Formula	Symmetry	Method	Result
BaSr8As6	R-3	r2SCAN+rVV10	average electron effective mass 0.56 m₀
Sc5CoPd4	#123	r2SCAN meta-GGA	(ρλ)_max (worst transport axis) 15.1 ×10⁻¹⁶ Ω m²; degree of spin polarization of the current 21 %
PbGaTaO5	C2/c	r2SCAN shifted to the HSE06 gap	static refractive index n(0) 2.13; ε_∞ 4.55; RI at 589 nm 2.20; double refraction at long wavelengths 0.061; 589 nm birefringence 0.066; Abbe value 25
Pd5PtCu4	#123	r2SCAN meta-GGA	per-atom electron population of the occupied Pd(4d) states 9.4; occupied Pd 4d band centre relative to E_F -2.61 eV; per-atom electron population of the occupied Pt(5d) states 9.0; occupied Pt 5d band centre relative to E_F -3.03 eV; per-atom electron population of the occupied Cu(3d) states 9.8; occupied Cu 3d band centre relative to E_F -2.14 eV